| Formula | Space group | Case | Functional | Remark | Result | lab value |
|---|---|---|---|---|---|---|
| SrBaTi2O6 | Amm2 | - | DFT-PBE | - | lowest zone-center optical phonon frequency (negative if imaginary) -52.85 1/cm; ε_∞ (isotropic average) 5.802; n_∞ (orientational average) 2.409 | Ba0.5Sr0.5TiO3 (alloy, Pm-3m): electronic permittivity = 5.48 (298 K, square of refractive index, film deposited at 50% OMR, refractive index squared), refractive index = 2.45 (film, at 470 nm, 298 K) |
| hafnium oxide HfO2 | - | 2D sheet, -1.2% equibiaxial in-plane strain | DFT-PBE | - | lowest zone-center optical phonon frequency (negative if imaginary) 292.4 1/cm | - |
| hafnium niobium titanium carbide Hf2NbTi3C6 | C2/m | - | MACE-MPA-0 (machine-learned potential) | - | lowest zone-center optical phonon frequency (negative if imaginary) 126.2 1/cm | - |
| ruthenium nickel silicide RuNiSi2 | P21 | - | PET-OMat-S (machine-learned potential) | - | lowest zone-center optical phonon frequency (negative if imaginary) 132.9 1/cm | - |
| barium zirconium tin oxide Ba3Zr2SnO9 | P-3m1 | - | SevenNet-l3i5 (machine-learned potential) | - | lowest zone-center optical phonon frequency (negative if imaginary) 85.52 1/cm | - |
| MoSeTe | P-6m2 | (0001) in-plane biaxial strain of -2% | rev-vdW-DF2 | - | lowest zone-center optical phonon frequency (negative if imaginary) 26.90 1/cm | - |
| cadmium mercury iodide CdHgI4 | P-4m2 | (001) in-plane biaxial strain of -2.25% | PBE+D3(BJ) | - | lowest zone-center optical phonon frequency (negative if imaginary) 14.37 1/cm | - |
| cadmium zinc telluride CdZn2Te3 | P3m1 | - | DFT-r2SCAN | - | lowest zone-center optical phonon frequency (negative if imaginary) 31.50 1/cm; ε_∞ (isotropic average) 7.809; n_∞ (orientational average) 2.795 | - |
| Ge3N2O3 | Cmc21 | - | MACE-MPA-0 (machine-learned potential) | - | lowest zone-center optical phonon frequency (negative if imaginary) 74.19 1/cm | - |
| Cd4S3Se | Pmm2 | - | DFT-PBE | - | lowest zone-center optical phonon frequency (negative if imaginary) 41.76 1/cm | - |
| WB4 | Immm | +1.5% biaxial strain in the (001) plane, other dimensions held | DFT-PBEsol | - | lowest zone-center optical phonon frequency (negative if imaginary) 290.1 1/cm | - |
| BaSnHfTiO6 | F-43m | - | RPBE | - | lowest zone-center optical phonon frequency (negative if imaginary) -137.2 1/cm | - |
| Al2PAs | R3m | - | SevenNet-l3i5 (machine-learned potential) | - | lowest zone-center optical phonon frequency (negative if imaginary) 90.13 1/cm | - |
| indium gallium aluminum antimonide InGa2AlSb4 | Pmm2 | at 6 gigapascals | DFT-PBEsol | - | lowest zone-center optical phonon frequency (negative if imaginary) 18.08 1/cm | - |
| calcium magnesium germanide CaMgGe | F-43m | (111) in-plane biaxial strain of -2% | DFT-PBEsol | - | lowest zone-center optical phonon frequency (negative if imaginary) 203.6 1/cm | - |
| In2STe2 | - | sheet | PBE+D3(BJ) | - | lowest zone-center optical phonon frequency (negative if imaginary) 14.75 1/cm | - |
| 2H-NbS2 | P63/mmc | - | rev-vdW-DF2 | - | lowest zone-center optical phonon frequency (negative if imaginary) 17.92 1/cm | - |
| β-NaS | P63/mmc | +3% biaxial strain in the (11-20) plane | DFT-PBEsol | - | lowest zone-center optical phonon frequency (negative if imaginary) 53.74 1/cm | - |
| Cd2TeSe | P-4m2 | -3% biaxial strain in the (001) plane | PBEsol+D3(BJ) | - | lowest zone-center optical phonon frequency (negative if imaginary) 13.06 1/cm | - |
| MoSTe | R3m | +2% strain applied along the [1-100] axis | rVV10 | - | lowest zone-center optical phonon frequency (negative if imaginary) 151.7 1/cm | - |
| SiC3O8 | P3m1 | - | SevenNet-l3i5 (machine-learned potential) | doubtful: it relaxed to a cell whose proportions differ from the given one's by over 8% | lowest zone-center optical phonon frequency (negative if imaginary) -682.3 1/cm | - |
| vanadium molybdenum cobalt silicide VMoCo2Si2 | P-4m2 | - | SevenNet-l3i5 (machine-learned potential) | - | lowest zone-center optical phonon frequency (negative if imaginary) 136.3 1/cm | - |
| antifluorite Li2Te | Fm-3m | - | DFT-PBE | - | lowest zone-center optical phonon frequency (negative if imaginary) 246.5 1/cm; ε_∞ (isotropic average) 4.990; n_∞ (orientational average) 2.234; birefringence (n_e − n_o) 0.000 | - |
| Pb6SeS2Te3 | P31m | - | PET-OMat-S (machine-learned potential) | - | lowest zone-center optical phonon frequency (negative if imaginary) -40.62 1/cm | - |